First-principles data

| Formula | Method | Remark | Result |
|---|---|---|---|
| Ir$_3$Si/Al$_2$O$_3$ stack | r2SCAN with HSE06 band edges | a learned potential made the glass; doubtful | p-type Schottky barrier height 3.52 eV |
| Ta$_3$Pt/Al$_2$O$_3$ stack | r2SCAN with HSE06 band edges | a learned potential made the glass; doubtful | p-type Schottky barrier height 4.38 eV |
| CrHf/ZrO$_2$ stack | r2SCAN with HSE06 band edges | a learned potential made the glass; doubtful | p-type Schottky barrier height 4.17 eV |
| NbZr on amorphous HfSiO4 | r2SCAN with HSE06 band edges | a learned potential made the glass; doubtful | p-type Schottky barrier height 4.86 eV |
| ReW/HfO$_2$ stack | r2SCAN with HSE06 band edges | a learned potential made the glass; doubtful | p-type Schottky barrier height 3.96 eV |
| AuSc on amorphous Al2O3 | r2SCAN with HSE06 band edges | a learned potential made the glass; doubtful | p-type Schottky barrier height 4.75 eV |
| amorphous Ca0.5La0.5O0.76N0.33 on 4H-SiC | r2SCAN with hybrid band edges | a learned potential made the glass | valence band offset (barrier for holes from 4H-SiC into Ca$_{0.5}$La$_{0.5}$O$_{0.76}$N$_{0.33}$) 0.541 eV |
| Si$_{0.6}$Ga$_{0.4}$O$_{1.8}$ on GaN | r2SCAN with hybrid band edges | a learned potential made the glass | valence band offset (barrier for holes from GaN into Si$_{0.6}$Ga$_{0.4}$O$_{1.8}$) 1.90 eV |